ZrNbSe2Te2 (#10), Sb replacing Te, 1 in 8 by rVV10 -> energy of substitution 0.99 eV
Cr3Fe3GeAs2(10-10) slab (#189), 20.4 Å film by HISS -> calculated Eg 0.00 eV
magnesium cadmium zinc selenide (MgCd2Zn3Se6) (#156) by HSE06 -> calculated largest eigenvalue gap in the neighborhood of the Fermi level 1.987 eV, calculated highest occupied to lowest unoccupied eigenvalue gap 1.987 eV
zirconium tantalum niobium nitride (Zr4TaNb3N8) (#38), neutral vacant N site (next to 1 Nb, 1 Ta and 4 Zr), 32-atom cell, from the pure elements by r2SCAN -> E_f 3.30 eV
platinum telluride (PtTe) (#166), Ca replacing Pt, 7.14% Ca by LDA -> density of states N(E) averaged over approximately EF ± 0.4 eV 0.537 states/eV per atom
calcium vanadium oxide (Ca5VO6) (#12), S replacing O (site 1 of 2), 1 in 24 by HSE06 (remark: not the ground state) -> a-axis lattice constant 5.819 angstrom, unit-cell parameter b 10.08 angstrom, cell parameter along the c axis 5.811 angstrom, average nearest-neighbor distance at the 6-coordinate dopant site 2.548 angstrom, volumetric strain based on volume per atom 2.662 %
intermetallic MgLa3Bi5 (#193), Cd replacing Mg, 1 in 4 by r2SCAN -> density of states N(E) averaged over approximately EF ± 0.4 eV 0.577 states/eV per atom
Ag2HgGeTe4 (#82), Cd replacing Hg, 1 in 4 by r2SCAN -> a-axis lattice constant 6.432 angstrom, cell parameter along the c axis 12.51 angstrom, average nearest-neighbor distance at the 4-coordinate dopant site 2.830 angstrom, volumetric strain based on volume per atom -0.023 %
Rh2Zn4GeSi (#187), neutral vacant Rh site (next to 3 Ge and 8 Zn), 32-atom cell by r²SCAN+SOC -> density of states N(E) averaged over approximately EF ± 0.4 eV 0.210 states/eV per atom
barium osmium antimonide (BaOs4Sb12) (#204), neutral vacant Os site, 34-atom cell by HSE06 -> density of states N(E) averaged over approximately EF ± 0.4 eV 0.304 states/eV per atom
lanthanum silver sulfide (La5AgS8) (#82), neutral vacant S site (site 2 of 2), 28-atom cell by r2SCAN -> average displacement of first-nearest-neighbor atoms away from the defect site -0.234 angstrom, largest displacement magnitude among host-lattice atoms 2.236 angstrom
Ni(110) slab, 12.2 Å film by PBEsol -> WF 4.64 eV; vs experimental value: work function = 5.04 eV (fcc, single crystal, (110) face, photoemission)